DFT results

When the reaction MoO2I2* → MoO2I* + I* on Mo(110) precovered with 10.7 H per nm² (1.12 nm² cell) is calculated with rev-vdW-DF2, the Mo–I distance in the transition state, breaking bond is 3.67 Å, the modulus of the imaginary harmonic frequency of the transition structure on a rigid slab is 36 cm^-1, the net Bader charge of the adsorbate at the transition state is -1.79 e and the zero-point vibrational energy correction to the forward reaction barrier is -0.01 eV.